First-principles data

compound & space group & system & method & remark & result \\
\hline
Ta-Pt compound Ta₂Pt & #139 & (101) facet, d_slab = 13.7 Å & r²SCAN & - & surface energy per unit area 2.68 J/m2 \\
IrAlO₄ (iridium aluminum oxide) & #109 & - & MACE-MPA-0 (machine-learned potential) & - & volume per atom 10.1 Å3/atom \\
La-Ni-Ga compound La₄NiGa₃ & #25 & neutral vacancy on the lanthanum sublattice (17-fold site), 32-atom supercell & HSE06 & - & electronic density of states near the Fermi level (within about 0.4 eV) 0.731 states/eV per atom \\
V₃S₄ (vanadium sulfide) & #12 & - & SCAN+rVV10 & not the ground state & magnetic moment 0.28 Bohr magnetons per atom \\
Sr-Au-Ga compound Sr₂Au₃Ga & #25 & - & HSE12s & - & calculated band-gap energy 0.00 eV \\
GdPt2In & P63/mmc & (10-10) surface, 7.9 Å film & MACE-MPA-0 (machine-learned potential) & - & surface energy per unit area 1.48 J/m2 \\
ZrNi₆Si₄ (zirconium nickel silicide) & #187 & aluminum substituting for silicon (6-fold site), on 1 of 12 sublattice sites & BEEF-vdW & - & substitution energy E_sub 0.27 eV \\
Sr-Ca-Ag-Al compound Sr₂CaAg₂Al₇ & #12 & neutral vacancy on the strontium sublattice, 36-atom supercell & GGA-PBEsol & - & electronic density of states near the Fermi level (within about 0.4 eV) 0.428 states/eV per atom \\
ordered CdS₀.₆Se₀.₄ & #5 & silver substituting for cadmium (site 1 of 3), on 1 of 15 sublattice sites & HSE06 & doubtful: it includes the strain energy of another functional's geometry & substitution energy E_sub 2.49 eV \\
RuIr3Si2 & Pmc21 & - & HSE06 & - & electronic density of states near the Fermi level (within about 0.4 eV) 0.318 states/eV per atom \\
Hf5C3Si2 & C2/m & - & r²SCAN & - & length of lattice vector a 5.683 Å; b lattice parameter 3.281 Å; lattice parameter c 16.04 Å \\
Y₃MnAlS₇ (yttrium manganese aluminum sulfide) & #173 & - & LDA & not the ground state; doubtful & calculated maximum bandgap in the neighbourhood of the Fermi energy 0.219 eV \\
C15 NbCr₂ & #227 & iridium substituting for chromium, on 1 of 16 sublattice sites & HSE06 & doubtful: it includes the strain energy of another functional's geometry & substitution energy E_sub -1.93 eV \\
Ta-Nb-Ga compound TaNb₄Ga₃ & #140 & - & PET-OMAD-S (machine-learned potential) & - & formation enthalpy -0.35 eV/atom \\
NaBaHgBi & F-43m & - & B1WC & - & calculated maximum bandgap in the neighbourhood of the Fermi energy 1.263 eV; calculated energy separation between the highest filled and lowest empty states 1.263 eV \\
Mo-Ru-Al compound MoRu₂Al & #123 & (110) facet, d_slab = 4.2 Å & r²SCAN & - & surface energy per unit area 2.54 J/m2 \\
Ca-Pd-Ag compound Ca₄PdAg & #124 & platinum substituting for palladium, on 1 of 4 sublattice sites & r²SCAN+rVV10 & - & electronic density of states near the Fermi level (within about 0.4 eV) 0.625 states/eV per atom \\
La-Cu-Zn-Ga compound LaCuZnGa₂ & #119 & - & r²SCAN & - & volume per atom 18.9 Å3/atom \\
HfTi7C4N4 & R3m & Fe substituting for Ti (site 4 of 7), 14.3% Fe & HSE06 & - & total spin moment per cell 1.024 Bohr magnetons; largest single-site spin moment (m_max) 1.198 Bohr magnetons \\
Ti-Ta-Sn compound TiTaSn₄ & #140 & hafnium substituting for titanium, on 1 of 4 sublattice sites & r²SCAN & - & electronic density of states near the Fermi level (within about 0.4 eV) 0.549 states/eV per atom \\
double perovskite CaHe₂ZrF₆ & - & neutral vacancy on the calcium sublattice, 40-atom supercell & r²SCAN & doubtful: the cell's symmetry or starting geometry may have kept it from a lower structure & largest single-site spin moment (m_max) 0.283 Bohr magnetons \\
Mn-Pd-In compound MnPd₆In & #123 & neutral palladium antisite on the indium site, 32-atom supercell & vdW-DF & - & electronic density of states near the Fermi level (within about 0.4 eV) 0.897 states/eV per atom; spin polarisation near the Fermi level -2.45 %; total spin moment per cell 18.39 Bohr magnetons; largest single-site spin moment (m_max) 4.068 Bohr magnetons \\
Mg-Ni-Pd-Ga compound Mg₃NiPd₂Ga₃ & #189 & - & GGA-PBEsol & - & formation enthalpy -0.51 eV/atom \\
Sr₈AuN₄ (strontium gold nitride) & #166 & barium substituting for strontium (site 1 of 2), on 1 of 16 sublattice sites & r²SCAN & - & length of lattice vector a 7.731 Å; lattice parameter c 21.70 Å; mean distance between the dopant and its 3 nearest neighbours 2.705 Å; ΔV/V (per-atom volumes) 0.626 % \\